Bi2P2Te3 (space group C2/m, No. 12) by PBEsol → lattice constant a 7.083 Å, lattice constant b 4.105 Å, lattice constant c 13.18 Å, density 7.597 g/cm³, mean distance to the nearest neighbour 2.876 Å, mean distance from Te to its 3 nearest neighbours 2.815 Å
BeSiCO (space group Pmm2, No. 25) by PBEsol → lattice constant a 2.996 Å, lattice constant b 3.018 Å, lattice constant c 3.941 Å
ordered Ga0.5Al1.5O3 (space group Cm, No. 8) by PBE → lattice constant a 12.10 Å, lattice constant b 2.984 Å, lattice constant c 5.722 Å
Cd5Se4Te (space group I-4m2), Bi substituting for Se (site 2 of 2), 25% Bi by PBE → lattice constant a 4.400 Å, lattice constant c 33.76 Å, mean distance from the doped site to its 4 nearest neighbours 2.964 Å, change in volume per atom 5.312 %